Calculated properties

At the r2SCAN+rVV10 level, Ti3VSe8 in R-3m shows a largest local spin moment inside an integration sphere of 1.32 μ_B. According to r2SCAN meta-GGA, MoCoIr2 in Amm2 has a largest local spin moment inside an integration sphere of 1.66 μ_B and an energy of the most stable non-altermagnetic spin configuration with respect to the most stable altermagnetic one of -111 meV per magnetic atom.